HSE06 gives TaMoW6 [Cmmm] a bulk modulus of 309 GPa.

PET-MAD-S 1.6+D3(BJ) (machine-learned potential) predicts that ordered LiGa0.5Al0.5Se0.75S1.25 [No. 1] has a bulk modulus of 46 GPa.

PBEsol gives lanthanum aluminum sulfide (LaAlS3) [No. 167] (remark: doubtful: the cell is unstable against strain in DFT) a bulk modulus of 88 GPa.

vdW-DF-cx gives barium lead bromide (BaPbBr) [No. 166] a bulk modulus of 31 GPa.

PBEsol gives IrCo4Ni3 [P3m1] a bulk modulus of 248 GPa.

r²SCAN gives intermetallic ScOs2 [No. 227] a bulk modulus of 249 GPa.

PET-MAD-S 1.6 (machine-learned potential) gives magnesium silver cadmium telluride (MgAgCd2Te4) [No. 40] (with the lattice vectors of MgAgZn2Te4) a bulk modulus of 61 GPa.

MACE-MPA-0 (machine-learned potential) predicts that intermetallic Ti2Nb4Ni9 [No. 12] has a bulk modulus of 168 GPa.

PBEsol gives scandium aluminum oxide (Sc6Al2O) [No. 225] a bulk modulus of 84 GPa.

rev-vdW-DF2 predicts that InGaSe2 [P3m1] has a bulk modulus of 27 GPa.

MEAM (force field) gives Fe5CoNi2 [I4/mmm] a bulk modulus of 187 GPa.

PBEsol gives cadmium zirconate [No. 62] (with the lattice vectors of CaZrO3) a bulk modulus of 165 GPa.

SevenNet-l3i5 (machine-learned potential) gives intermetallic Co7Ni2Cu [No. 156] a bulk modulus of 172 GPa.

MACE-MPA-0 (machine-learned potential) gives As2BaMnO2SrZn2 [No. 107] a bulk modulus of 66 GPa.

rVV10 predicts that tritin tetraoxide [No. 14] has a bulk modulus of 40 GPa.

r²SCAN+D3(BJ) predicts that titanium tin selenide (Ti2SnSe6) [No. 162] (with the lattice vectors of Hf2SnSe6) has a bulk modulus of 18 GPa.